First-principles data

According to r²SCAN, orthorhombic Ga2NiY (Cmcm) has an E_f of -0.69 eV/atom.